When the reaction Si-N-H* + AlMe3 → Si-N-AlMe2* + CH4 (next cycle's ligand exchange; following N-H* + SiCl4 → N-SiCl3* + HCl and then N-SiCl3* + NH3 → N-SiCl2(NH2)* + HCl and then N-SiCl2(NH2)* + NH3 → N-SiCl(NH2)2* + HCl and then N-SiCl(NH2)2* + NH3 → N-Si(NH2)3* + HCl; the grafted Si is bonded to one NH of the surface) on β-Si3N4(0001) with 6.0 NH2 and 6.0 NH per nm² (1.50 nm² cell) is calculated with transition-state theory on HSE06-D3(BJ)//r²SCAN+rVV10 with a ωB97M-V cluster correction (remark: r2SCAN+rVV10 missed its lab check on barriers), the log10 reaction rate (s⁻¹ per free site, from the gas, 1 Torr, 400 °C) is 0.7, the log10 of the first-order rate constant in s⁻¹ for barrier crossing from the adsorbed state at 100 °C is -5.9, the log10 of the first-order rate constant in s⁻¹ for barrier crossing from the adsorbed state at 200 °C is -2.2, the log10 of the first-order rate constant in s⁻¹ for barrier crossing from the adsorbed state at 300 °C is 0.2 and the log10 of the first-order rate constant in s⁻¹ for barrier crossing from the adsorbed state at 400 °C is 2.0.
When the etch step NF3(g) → 2 F (each on 1 Al) + NF (on 2 Al and 2 O), with the surface's Al-O formed, and Al-O parted (NF3 breaking its N-F bond) on bare surface of noncrystalline Al2O3 (1.11 nm² surface cell) is calculated with transition-state theory on r²SCAN+rVV10 (remark: not checked against measurements; one patch of a glass that a learned potential made), the log10 reaction rate (s⁻¹ per free site, from gas, 1 Torr, 250 °C) is 4.5, the log10 reaction rate (s⁻¹ per free site, from gas, 1 Torr, 600 °C) is 3.5, the base-10 logarithm of the first-order rate constant in s⁻¹ for reaction of the adsorbed reactant at 25 °C is 10.4, the base-10 logarithm of the first-order rate constant in s⁻¹ for reaction of the adsorbed reactant at 250 °C is 11.3 and the base-10 logarithm of the first-order rate constant in s⁻¹ for reaction of the adsorbed reactant at 600 °C is 11.8.
When the etch step (*Ge)2GeF2 + H2O(g) → (*Ge)GeF2(OH) + *GeH (H2O breaking the Ge-Ge back bond; once the site has reacted with 1 F2) on germanium (100) surface in the 2×1 reconstruction with one fluorine atom at each end of every dimer (1.28 nm² surface cell) is calculated with transition-state theory on RPBE//r²SCAN+rVV10 (remark: r2SCAN+rVV10 missed its lab check on barriers), the log10 reaction rate (s⁻¹ per free site, from gas, 1 Torr, 25 °C) is -16.4, the log10 reaction rate (s⁻¹ per free site, from gas, 1 Torr, 250 °C) is -8.5 and the log10 reaction rate (s⁻¹ per free site, from gas, 1 Torr, 600 °C) is -4.2.
When the reaction (O)2Ti(NMe2)2* + H2O → (O)2Ti(NMe2)(OH)* + HNMe2 (co-reactant's ligand exchange; following O-H* + Ti(NMe2)4 → O-Ti(NMe2)3* + HNMe2 and then O-H* + O-Ti(NMe2)3* → (O)2Ti(NMe2)2* + HNMe2; the grafted Ti is bonded to two O of the surface) on OH-terminated anatase TiO2(001) with 4.7 terminal OH groups per nm² (1.28 nm² surface cell) is calculated with transition-state theory on rev-vdW-DF2//r²SCAN+rVV10 (remark: r2SCAN+rVV10 missed its lab check on barriers; the starting fragment isn't quite the equation's), the base-10 logarithm of the per-site rate (s⁻¹, per free site) of barrier crossing from the gas at 1 Torr and 100 °C is 2.1, the base-10 logarithm of the per-site rate (s⁻¹, per free site) of barrier crossing from the gas at 1 Torr and 200 °C is 1.8, the base-10 logarithm of the per-site rate (s⁻¹, per free site) of barrier crossing from the gas at 1 Torr and 300 °C is 1.6 and the base-10 logarithm of the per-site rate (s⁻¹, per free site) of barrier crossing from the gas at 1 Torr and 400 °C is 1.5.
When the reaction O-AlMeCl* + N2H4 → O-AlCl(NHNH2)* + CH4 (co-reactant's ligand exchange; following O-H* + AlMe2Cl → O-AlMeCl* + CH4; the grafted Al is bonded to one O and one OH of the surface) on OH-terminated α-cristobalite SiO2(101) with 4.9 OH nm⁻² as single silanols (1.63 nm² supercell) is calculated with transition-state theory on HSE06-D3(BJ)//r²SCAN+rVV10 with a ωB97M-V cluster correction (remark: r2SCAN+rVV10 missed its lab check on barriers; a lower path may exist), the log10 reaction rate (s⁻¹ per free site, from the gas, 1 Torr, 300 °C) is -1.0, the log10 reaction rate (s⁻¹ per free site, from the gas, 1 Torr, 400 °C) is -0.7, the log10 of the first-order rate constant in s⁻¹ for barrier crossing from the adsorbed state at 100 °C is -7.1, the log10 of the first-order rate constant in s⁻¹ for barrier crossing from the adsorbed state at 200 °C is -3.1, the log10 of the first-order rate constant in s⁻¹ for barrier crossing from the adsorbed state at 300 °C is -0.5 and the log10 of the first-order rate constant in s⁻¹ for barrier crossing from the adsorbed state at 400 °C is 1.3.
When the etch step (*Ge)(*Si)GeCl2 + Cl(g) → (*Ge)GeCl3 + *Si• (Cl• breaking the Ge-Si back bond, from the Ge side; once the site has reacted with 1 Cl2) on Si0.5Ge0.5(100)-(2×1) with its dimer atoms each bearing one Cl (at a site where one Ge atom starts bonded to Cl at 2.18, Cl at 2.27, Si at 2.44, Ge at 2.53 Å, 1.22 nm² cell) is calculated with transition-state theory on HSE06-D3(BJ)//r²SCAN+rVV10 with a ωB97M-V cluster correction (remark: r2SCAN+rVV10 missed its lab check on barriers; includes the strain of a crowded layer; one random arrangement of the alloy; semilocal DFT tends to lower or remove radicals' barriers; the path was followed in a higher electronic state; the saddle may be that of another motion; without the halogen atom's spin-orbit coupling), the log10 of the rate per empty site in s⁻¹ for gas-phase reactant at 1 Torr crossing the barrier at 25 °C is 3.8, the log10 of the rate per empty site in s⁻¹ for gas-phase reactant at 1 Torr crossing the barrier at 250 °C is 4.0 and the log10 of the rate per empty site in s⁻¹ for gas-phase reactant at 1 Torr crossing the barrier at 600 °C is 4.1.
We ran transition-state theory on rev-vdW-DF2//r²SCAN+rVV10 on the etch step (*N)(*O)2Si(NH2) + HF(g) → (*N)(*O)SiF(NH2) + *OH (HF breaking the Si-O back bond, with a neighbouring group of the surface as the proton's relay) on NH2/OH/NH-terminated a-Si2N2O (1.7, 3.4 and 3.4 groups/nm², respectively) (reacting Si: initial d(Si-O) = 1.63, 1.64 Å, d(Si-N) = 1.71, 1.72 Å, 1.63 Å bond broken, 1.18 nm² supercell) (remark: r2SCAN+rVV10 missed its lab check on barriers; its edge-sharing tetrahedra may be unusually reactive; one patch of a glass that a learned potential made; one site of one small amorphous model; the surface is metastable, as it has a lower form) and found that its log10 reaction rate (s⁻¹ per free site, from gas, 1 Torr, 250 °C) is -5.5, its log10 reaction rate (s⁻¹ per free site, from gas, 1 Torr, 600 °C) is -2.4, its base-10 logarithm of the first-order rate constant in s⁻¹ for reaction of the adsorbed reactant at 25 °C is -15.4, its base-10 logarithm of the first-order rate constant in s⁻¹ for reaction of the adsorbed reactant at 250 °C is -3.1 and its base-10 logarithm of the first-order rate constant in s⁻¹ for reaction of the adsorbed reactant at 600 °C is 3.5.
We ran transition-state theory on RPBE//r²SCAN+rVV10 on the ligand transfer F* + Ga(CH3)3 → CH3* + GaF(CH3)2, which hands CH3 to a top Hf atom (originally bonded to 6 F) on amorphous-phase HfF4 (1.39 nm² surface cell) (remark: r2SCAN+rVV10 missed its lab check on barriers; a higher saddle may lie on the way; one site of one small amorphous model; the products lie above the transition state) and found that its log10 of the rate per empty site in s⁻¹ for gas-phase reactant at 1 Torr crossing the barrier at 250 °C is -4.4 and its log10 of the rate per empty site in s⁻¹ for gas-phase reactant at 1 Torr crossing the barrier at 350 °C is -3.8.
We ran transition-state theory on r²SCAN+rVV10 on the etch step CF4(g) → CF3 (on 1 O) + F (on 1 W) (CF4 breaking its C-F bond) on unmodified (001) face of monoclinic-phase WO3 (1.08 nm² surface cell) (remark: not checked against measurements; a lower path may exist) and found that its log10 of the rate per empty site in s⁻¹ for gas-phase reactant at 1 Torr crossing the barrier at 25 °C is -35.2, its log10 of the rate per empty site in s⁻¹ for gas-phase reactant at 1 Torr crossing the barrier at 250 °C is -19.3, its log10 of the rate per empty site in s⁻¹ for gas-phase reactant at 1 Torr crossing the barrier at 600 °C is -10.7, its log10 of the first-order rate constant in s⁻¹ for reaction of the adsorbed reactant at 25 °C is -30.8, its log10 of the first-order rate constant in s⁻¹ for reaction of the adsorbed reactant at 250 °C is -12.5 and its log10 of the first-order rate constant in s⁻¹ for reaction of the adsorbed reactant at 600 °C is -2.7.
When the reaction H2(g) + C2H5* → H* + C2H6(g) (exchange with a surface group; the molecule's H atom bonds to the surface group's C atom, and the rest of the molecule stays on the surface) at a surface Ga atom on otherwise clean GaN(11-20) surface (next to an H-covered N atom, in-plane cell area 1.14 nm²) is calculated with transition-state theory on r²SCAN+rVV10 (remark: not checked against measurements), the base-10 logarithm of the per-site rate (s⁻¹, per free site) of barrier crossing from the gas at 1 Torr and 700 °C is -1.4, the base-10 logarithm of the per-site rate (s⁻¹, per free site) of barrier crossing from the gas at 1 Torr and 900 °C is -0.6 and the base-10 logarithm of the per-site rate (s⁻¹, per free site) of barrier crossing from the gas at 1 Torr and 1100 °C is 0.0.
When the reaction O-H* + WF6 → O-WF5* + HF (first ligand exchange) on hydroxylated β-Ga2O3(010), with 5.8 terminal OH and 5.8 bridging OH per nm² (1.37 nm² cell) is calculated with transition-state theory on rev-vdW-DF2//r²SCAN+rVV10 (remark: r2SCAN+rVV10 missed its lab check on barriers; a higher saddle may lie on the way; a lower path may exist), the base-10 logarithm of the per-site rate (s⁻¹, per free site) of barrier crossing from the gas at 1 Torr and 100 °C is 3.2, the base-10 logarithm of the per-site rate (s⁻¹, per free site) of barrier crossing from the gas at 1 Torr and 200 °C is 2.6, the base-10 logarithm of the per-site rate (s⁻¹, per free site) of barrier crossing from the gas at 1 Torr and 300 °C is 2.2 and the base-10 logarithm of the per-site rate (s⁻¹, per free site) of barrier crossing from the gas at 1 Torr and 400 °C is 2.0.
We ran transition-state theory on rev-vdW-DF2//r²SCAN+rVV10 on the reaction SiH2Cl2 → SiH2Cl* + Cl* (dissociative adsorption) on Si(100)-p(2×2), bare, with buckled dimers (1.18 nm² supercell) (remark: r2SCAN+rVV10 missed its lab check on barriers; a barrierless path may exist) and found that its log10 reaction rate (s⁻¹ per free site, from the gas, 1 Torr, 200 °C) is 4.2, its log10 reaction rate (s⁻¹ per free site, from the gas, 1 Torr, 300 °C) is 3.6, its log10 reaction rate (s⁻¹ per free site, from the gas, 1 Torr, 400 °C) is 3.2, its log10 of the first-order rate constant in s⁻¹ for barrier crossing from the adsorbed state at 100 °C is 10.8, its log10 of the first-order rate constant in s⁻¹ for barrier crossing from the adsorbed state at 200 °C is 11.0 and its log10 of the first-order rate constant in s⁻¹ for barrier crossing from the adsorbed state at 300 °C is 11.1.
When the reaction O-ZnMe* + H2O → O-Zn(OH)* + CH4 (co-reactant's ligand exchange; following O-H* + ZnMe2 → O-ZnMe* + CH4; the grafted Zn is bonded to one O and one OH of the surface) on hydroxylated bixbyite In2O3(111) (3.4 bridging OH nm⁻²) (1.78 nm² surface cell) is calculated with transition-state theory on HSE06-D3(BJ)//r²SCAN+rVV10 (remark: r2SCAN+rVV10 missed its lab check on barriers), the base-10 logarithm of the per-site rate (s⁻¹, per free site) of barrier crossing from the gas at 1 Torr and 200 °C is -2.7, the base-10 logarithm of the per-site rate (s⁻¹, per free site) of barrier crossing from the gas at 1 Torr and 300 °C is -1.9, the base-10 logarithm of the per-site rate (s⁻¹, per free site) of barrier crossing from the gas at 1 Torr and 400 °C is -1.4, the log₁₀ of the first-order rate constant for reaction from the adsorbed state, in s⁻¹, at 100 °C is -5.4, the log₁₀ of the first-order rate constant for reaction from the adsorbed state, in s⁻¹, at 200 °C is -1.6 and the log₁₀ of the first-order rate constant for reaction from the adsorbed state, in s⁻¹, at 300 °C is 0.9.
We ran transition-state theory on RPBE//r²SCAN+rVV10 on the reaction SiH2Cl2(g) → SiHCl2* + H* (dissociative adsorption) at the two atoms of one dimer (bare Si and bare Si) on 3C-SiC(001) (2×1), H-covered apart from the site (1.52 nm² surface cell) (remark: r2SCAN+rVV10 missed its lab check on barriers; a barrierless path may exist) and found that its base-10 logarithm of the per-site rate (s⁻¹, per free site) of barrier crossing from the gas at 1 Torr and 1100 °C is -0.7, its base-10 logarithm of the per-site rate (s⁻¹, per free site) of barrier crossing from the gas at 1 Torr and 1350 °C is -0.3 and its base-10 logarithm of the per-site rate (s⁻¹, per free site) of barrier crossing from the gas at 1 Torr and 1600 °C is 0.0.
When the reaction O-W(NtBu)2(NMe2)* + H2O → O-W(NtBu)2(OH)* + HNMe2 (co-reactant's ligand exchange; following O-H* + W(NtBu)2(NMe2)2 → O-W(NtBu)2(NMe2)* + HNMe2; the grafted W is bonded to two O of the surface) on hydroxylated HfO2 (monoclinic) (-111), 2.3 terminal + 2.3 bridging OH/nm^2 (1.31 nm² surface cell) is calculated with transition-state theory on RPBE//r²SCAN+rVV10 (remark: r2SCAN+rVV10 missed its lab check on barriers; a higher saddle may lie on the way; the barrier may be largely the molecule's release from another site), the base-10 logarithm of the per-site rate (s⁻¹, per free site) of barrier crossing from the gas at 1 Torr and 300 °C is -7.4, the base-10 logarithm of the per-site rate (s⁻¹, per free site) of barrier crossing from the gas at 1 Torr and 400 °C is -5.8, the log₁₀ of the first-order rate constant for reaction from the adsorbed state, in s⁻¹, at 100 °C is -8.3, the log₁₀ of the first-order rate constant for reaction from the adsorbed state, in s⁻¹, at 200 °C is -3.6, the log₁₀ of the first-order rate constant for reaction from the adsorbed state, in s⁻¹, at 300 °C is -0.5 and the log₁₀ of the first-order rate constant for reaction from the adsorbed state, in s⁻¹, at 400 °C is 1.7.
When the reaction PH3(g) + CH3* → PH2* + CH4(g) (exchange with a surface group; the molecule's H atom bonds to the surface group's C atom, and the rest of the molecule stays on the surface) at a surface Al atom on otherwise clean AlSb(110) (a neighbouring Sb bears H, 1.61 nm² cell) is calculated with transition-state theory on HSE06-D3(BJ)//r²SCAN+rVV10 (remark: not checked against measurements; the barrier may be largely the molecule's release from another site), the base-10 logarithm of the per-site rate (s⁻¹, per free site) of barrier crossing from the gas at 1 Torr and 400 °C is 0.9, the base-10 logarithm of the per-site rate (s⁻¹, per free site) of barrier crossing from the gas at 1 Torr and 550 °C is 1.1, the base-10 logarithm of the per-site rate (s⁻¹, per free site) of barrier crossing from the gas at 1 Torr and 700 °C is 1.3, the log₁₀ of the first-order rate constant for reaction from the adsorbed state, in s⁻¹, at 400 °C is 2.4, the log₁₀ of the first-order rate constant for reaction from the adsorbed state, in s⁻¹, at 550 °C is 4.1 and the log₁₀ of the first-order rate constant for reaction from the adsorbed state, in s⁻¹, at 700 °C is 5.3.